{"formula": "Zr₂Pt₂AlBi intermetallic", "sg": "I4̄2d, #122", "xc": "r²SCANh", "calculated bandgap energy [eV]": 1.5}
{"formula": "BeZnSi₂P₄", "sg": "I4̄, #82", "xc": "r2SCAN", "calculated largest energy gap near the Fermi level [eV]": 1.579, "calculated gap between the highest occupied and lowest unoccupied levels [eV]": 1.579}
{"formula": "V₆CrOs₄Ru intermetallic", "sg": "Imm2, #44", "xc": "PBEsol", "density of electronic states g(E) within roughly 0.4 eV on either side of the Fermi level [states/eV per atom]": 1.042, "modulus of rigidity (Hill average) [GPa]": 131.5, "Young's modulus E in the Hill approximation [GPa]": 343.9, "max. Γ phonon freq. (computed cell) [cm^-1]": 308.0, "enthalpy of mixing ΔH_mix from the Immm end members V₆CrRu₅ and V₆CrOs₅ [meV/atom]": -5.631, "VRH Poisson's ratio": 0.308}
{"formula": "ruthenium tungsten oxide RuWO₅", "sg": "Pmma, #51", "case": "phosphorus-on-oxygen substitution (next to 2 Ru), 1 in 20", "xc": "HSE06", "remark": "doubtful: it includes the strain energy of another functional's geometry", "ΔE_sub [eV]": 4.0}
{"formula": "CdGeO₃", "sg": "R3̄c, #167", "xc": "PBEsol", "ΔE_f [eV atom⁻¹]": -1.5}
{"formula": "Hf₃NbC₂Si₂", "sg": "P3m1, #156", "case": "(112̄0) slab, 8.0 Å film", "xc": "r²SCAN+rVV10", "remark": "doubtful: it includes the strain energy of another functional's geometry", "E_surf [J/m2]": 2.5}
{"formula": "titanium selenide Ti₃Se₅", "sg": "P1̄, #2", "case": "neutral titanium vacancy (site 4 of 4), 32-atom cell, Ti-rich", "xc": "r2SCAN", "formation energy [eV]": 3.6}
{"formula": "strontium platinum arsenide SrPt₄As₆", "sg": "C2/c, #15", "case": "tin-on-arsenic substitution (site 2 of 3), 1 in 24", "xc": "r2SCAN", "a [Å]": 8.674, "b-axis lattice constant [Å]": 8.395, "lattice parameter c [Å]": 12.10, "mean distance between the dopant and its 4 nearest neighbours [Å]": 2.594, "relative change in volume per atom [%]": 1.091}
{"formula": "potassium magnesium silver selenide KMgAgSe₂", "sg": "P2/c, #13", "xc": "r2SCAN", "m_e* [mₑ]": 0.38}
{"formula": "Nb3Ir", "sg": "Pm-3n", "case": "Li substituting for Ir, 1 in 8", "xc": "vdW-DF2", "remark": "doubtful: it includes the strain energy of another functional's geometry", "ΔE_sub [eV]": 2.9}
{"formula": "strontium bismuth oxide SrBi₂O₆", "sg": "P3̄1m, #162", "xc": "HSE06", "remark": "doubtful", "calculated largest energy gap near the Fermi level [eV]": 2.725, "experimental value": "optical gap 2.0 eV (diffuse reflectance)"}
{"formula": "chalcopyrite CuGaTe2", "sg": "I-42d", "case": "Pb substituting for Cu, 1 in 8", "xc": "r2SCAN", "a [Å]": 6.137, "lattice parameter c [Å]": 12.23, "mean distance between the dopant and its 4 nearest neighbours [Å]": 3.049, "relative change in volume per atom [%]": 5.294}
{"formula": "cesium mercury gallium selenide CsHg₂GaSe₄", "sg": "I222, #23", "case": "(001) slab, 4.6 Å film", "xc": "r2SCAN", "valence band maximum below the vacuum level [eV]": 5.7}
{"formula": "CsFeF4", "sg": "P4/nmm", "case": "neutral Cs vacancy (site 1 of 2), 24-atom cell", "xc": "r2SCAN", "remark": "not the ground state", "net μ_spin per cell [Bohr magnetons]": 19, "largest atomic spin magnetic moment [Bohr magnetons]": 4.115}
{"formula": "Cu2ZrS3", "sg": "P21/m", "case": "sheet, 1 layer", "xc": "rVV10", "cleaving energy [J/m2]": 0.4}
{"formula": "Sb₈Te₃", "sg": "C2/m, #12", "case": "sulfur-on-tellurium substitution (6-fold site), 1 in 9", "xc": "HSE06+D3(BJ)", "remark": "doubtful", "density of electronic states g(E) within roughly 0.4 eV on either side of the Fermi level [states/eV per atom]": 0.125}